DFT results

1. Mg4RhAg [P4/mmm], at 3 GPa: DFT-PBEsol (remark: without LO-TO splitting) highest zone-center phonon 353 cm⁻¹
2. In6NP5 [P3m1, trigonal]: PET-MAD-S 1.6 (machine-learned potential) lowest optical phonon at the zone centre (negative if imaginary) 34.21 cm⁻¹